| formula | symmetry | theory | result |
|---|---|---|---|
| triclinic Mn5CrP6O24 | P1 | r2SCAN+U | mean Mn Bader volume 8.7 Å3; mean Cr Bader volume 7.6 Å3; mean P Bader volume 2.8 Å3; mean O Bader volume 14.9 Å3 |
| monoclinic Mg2Ag2AsO6 | C2/m | DFT-r2SCAN | logarithmic derivative of the magnetic moment with respect to volume -4.20; bulk modulus 68.7 GPa |
| orthorhombic CaCTeO5 | Pbca | DFT-HSE06 | calculated minimum direct band gap 5.48 eV; calculated E_gap with SO coupling 5.44 eV; calculated minimum vertical band gap in the presence of SOC 5.44 eV |
| Mn2V3Sb(PO4)6 | P1 | r2SCAN+U | VBM offset between the two spin channels 0.07 eV; opposite-spin conduction band edge above the CBM 0.11 eV |
| tetragonal InPd12Mg3 | P4/mmm | DFT-r2SCAN | average volume per atom 15.4 Å3/atom |
| ErTl | Pm-3m | DFT-r2SCAN | real dielectric function ε_1(633 nm) -5.1; imaginary part of the relative permittivity at 633 nm 26 |
| HfCuGaAl | Pmmm | DFT-r2SCAN | bare plasma frequency ω_pl 5.24 eV; square root of the mean-square Fermi velocity 7.42 ×10⁵ m/s; ρλ 14.2 ×10⁻¹⁶ Ω m²; smallest principal plasma frequency 4.84 eV; maximum plasma frequency 5.64 eV; resistivity × MFP along the best axis 11.6 ×10⁻¹⁶ Ω m² |
| monoclinic AuTl2F8 | C2/m | DFT-r2SCAN | NN Au–F separation 2.09 Å; NN Tl–F separation 2.16 Å |